First-principles data

| crystal | space group | method | result |
|---|---|---|---|
| Rb2MgHfO4 | Pnnm | r²SCAN | V/N 15 Å3/atom |
| RbSrSi2NH6F22 | P1 | r²SCAN | formation energy from the elements -2.3 eV per atom |
| NaHf2O3(BO3) | Pc | r²SCAN | net magnetic moment μ 0.0 μ_B/atom |
| HfSi2N4 | Cc | r²SCAN | net magnetic moment μ 0.0 μ_B/atom |